1. Sc₂Cu₂Ge₃ (space group Cmcm, orthorhombic): r²SCAN product of resistivity and electron mean free path along the least favourable axis 73.3 ×10⁻¹⁶ Ω m²
2. CsNaPtSb2 (space group Cmcm): r2SCAN+rVV10 cesium 5p occupation number per atom 6.0, DOS-weighted average of E − E_VBM over occupied Cs 5p states -9.51 eV, platinum 5d occupation number per atom 9.2, DOS-weighted average of E − E_VBM over occupied Pt 5d states -2.76 eV, antimony 5s occupation number per atom 1.7, DOS-weighted average of E − E_VBM over occupied Sb 5s states -9.19 eV
3. Ca₂MgAu₃Ga₄ (space group P-4m2, tetragonal): r²SCAN spectral reflectance R(λ) at 450 nm 49 %, spectral reflectance R(λ) at 550 nm 67 %, spectral reflectance R(λ) at 633 nm 65 %, spectral reflectance R(λ) at 650 nm 65 %
4. MgCd2PuO6 (space group R3): r2SCAN+U magnesium electric field gradient (Vzz) 0.131 ×10²¹ V/m², η of the EFG at Mg 0.00, magnitude of CQ(Mg) 0.631 MHz, highest Mg NQR frequency 0.189 MHz
5. TiVMo₆ (space group P4/mmm, tetragonal): r²SCAN imaginary part of the dielectric constant due to interband transitions at 0.5 eV 73, imaginary part of the dielectric constant due to interband transitions at 0.75 eV 47, imaginary part of the dielectric constant due to interband transitions at 1 eV 40, imaginary part of the dielectric constant due to interband transitions at 1.25 eV 37, imaginary part of the dielectric constant due to interband transitions at 1.5 eV 34, imaginary part of the dielectric constant due to interband transitions at 2 eV 29
6. LaPdIn (space group P-62m, hexagonal): r²SCAN NN Pd–In separation 2.82 Å, NN La–Pd separation 3.13 Å
7. Ca₂Au₇Zn (space group P-4m2, tetragonal): r²SCAN absorption cross section per particle volume (C_abs/V) for a small sphere immersed in water, 400 to 700 nm 29 μm²/μm³, absorption cross section per particle volume (C_abs/V) for a small sphere immersed in water, 700 to 1350 nm 5.3 μm²/μm³
8. NaCl·2H2O (space group P21/c): r2SCAN+rVV10 shifted to the HSE06 gap direct absorption onset at α = 1 μm⁻¹ 6.71 eV, calculated absorption onset relative to the band gap 0.07 eV, direct absorption onset at α = 10 μm⁻¹ 7.34 eV, direct-transition absorption coefficient α(589 nm) 0.00 per μm, theoretical maximum power conversion efficiency of a 0.5 μm thick solar cell from direct absorption 0.0 %
9. EuCo2P2 (space group I4/mmm): r²SCAN bare conduction-electron plasma energy Ep 3.91 eV, smallest principal Drude plasma energy ħω_p 3.50 eV, lowest-energy plasmon 17.32 eV, solar absorptivity of the opaque material 46 %, VLT (10 nm film) 34 %, hyperbolic spectral bandwidth Δ(ħω) 0.00 eV
10. CrSnO(BO3) (space group Pnma): r2SCAN+U average Bader charge of Cr 1.90 e, average Bader charge of Sn 1.43 e, average Bader charge of B 2.41 e, average Bader charge of O -1.44 e
11. ZrNb₂Si₂ (space group P4/mbm, tetragonal): r²SCAN imaginary part of the dielectric constant due to interband transitions at 3 eV 17, imaginary part of the dielectric constant due to interband transitions at 5 eV 11
12. CaCrCoP₂ (space group I-4m2, tetragonal): r²SCAN logarithmic volume derivative of the magnetic moment 1.20, K 55.0 GPa